Simulation summary

* Fm-3m NaBr(110) on R-3m RbDyS2(10-14), fit 2: r2SCAN+rVV10 with HSE06 band edges (remark: 4f levels left out) valence band step from RbDyS2 to NaBr -1.92 eV, conduction band step from RbDyS2 to NaBr 0.282 eV
* hexagonal ZnS(10-10) [4H polytype] covered by fcc Al(100), fit 4: r2SCAN+rVV10 with HSE06 band edges (remark: this method failed a lab check: a barrier's change between two metals on one substrate) Schottky barrier Φ_n 1.46 eV, Schottky barrier Φ_p 1.98 eV [experiment: Al on ZnS: Schottky barrier for electrons 0.8 eV (300 K, n-type)]
* rhombohedral AlF3(01-12) on a hexagonal GaN(10-10) substrate: r2SCAN+rVV10 work of separation W_sep 0.994 J/m2, minimum interfacial distance 1.91 Å, interface dipole 1.70 eV
* β-Ga1.75In0.25O3/β-Al1.25In0.25Ga0.5O3 heterostructure (substrate: β-Al0.25Ga1.75O3(−201)): a dielectric-dependent hybrid+SOC conduction band step from β-Ga1.75In0.25O3 to β-Al1.25In0.25Ga0.5O3 0.801 eV, calculated energy gap of β-Ga1.75In0.25O3 4.90 eV, calculated energy gap of β-Al1.25In0.25Ga0.5O3 5.99 eV
* trigonal SnS2(0001)/trigonal CaMg2Bi2(0001) stack: r2SCAN+rVV10 with HSE06 band edges valence band step from CaMg2Bi2 to SnS2 -2.68 eV, conduction band step from CaMg2Bi2 to SnS2 -0.966 eV
* ScTa2C3 (Immm): r2SCAN enthalpy of formation -0.82 eV per atom
* BaMg5Tl2 (#71): r2SCAN mass per unit volume 5.02 g/cm^3, E_hull (compound itself excluded from the hull) 8 meV/atom, cohesive energy 2.06 eV per atom, DOS(E_F) 0.36 per eV per atom
* interface between Au(001) and KBr(001) (rock salt type): r2SCAN+rVV10 equilibrium interfacial distance d_0 3.04 Å
* Y2MgNi16 (#160), (10-10)-oriented surface: r2SCAN γ_surf 2.10 J/m2
* bcc Nb(100) on a tetragonal BaNb7O9(001) substrate: r2SCAN+rVV10 work of separation W_sep 2.33 J/m2, minimum interfacial distance 2.19 Å, work function of Nb minus that of BaNb7O9 0.588 eV
* tetragonal GeO2(110)/hexagonal YCuO2(11-20) stack: r2SCAN+rVV10 with HSE06 band edges valence band step from YCuO2 to GeO2 -3.62 eV, conduction band step from YCuO2 to GeO2 -3.80 eV
* P2/c InNbO4(110) on F-43m InAs(110): r2SCAN+rVV10 with HSE06 band edges valence band step from InAs to InNbO4 -2.86 eV, conduction band step from InAs to InNbO4 1.72 eV
* orthorhombic V6Si5(110) on a cubic TaN(100) substrate: r2SCAN+rVV10 work of separation W_sep 2.87 J/m2, minimum interfacial distance 2.01 Å, work function of V6Si5 minus that of TaN 1.79 eV
* Ru3Ca gate electrode on a-Al2O3: r2SCAN (remark: a learned potential made the glass; this method failed a lab check: effective work function on HfO₂) EWF 3.40 eV
* Ruddlesden-Popper Ba2ZrS4(110) on a tetragonal CuGaSe2(101) substrate: r2SCAN+rVV10 work of separation W_sep 0.664 J/m2, minimum interfacial distance 2.19 Å, interface dipole 0.0572 eV
* trigonal AgScSe2(10-10)/orthorhombic AlGaN2(110) [wurtzite (10-10)] stack: r2SCAN+rVV10 with HSE06 band edges valence band step from AlGaN2 to AgScSe2 1.89 eV, conduction band step from AlGaN2 to AgScSe2 -1.15 eV